DFT results

FeNi₆Rh [P6̄m2, no. 187] | r2SCAN meta-GGA | avg. Bader vol. (Fe) 10.4 Å^3 | avg. Bader vol. (Ni) 10.8 Å^3 | avg. Bader vol. (Rh) 14.2 Å^3